DFT results

| compound | system | method | remark | lowest helium-ion bombardment energy capable of producing the threshold recoil [eV] | lowest neon-ion bombardment energy capable of producing the threshold recoil [eV] | lowest argon-ion bombardment energy capable of producing the threshold recoil [eV] | lowest krypton-ion bombardment energy capable of producing the threshold recoil [eV] | lowest xenon-ion bombardment energy capable of producing the threshold recoil [eV] | minimum incident electron energy to transfer the threshold recoil energy [keV] |
|---|---|---|---|---|---|---|---|---|---|
| α-cristobalite SiO2(101) with 4.9 Si-CH3 per nm² | recoil ejection of H from the surface, kick along the outward normal to the H atom, which has 1 H-C bond to the surface and is outermost, 1.63 nm² cell at 0 K | r2SCAN molecular dynamics | not checked against measurements; from the kinematics of one elastic head-on hit from behind, so not a sputtering threshold | 7.88 | 27.9 | 52.7 | 108 | 167 | 2.32 |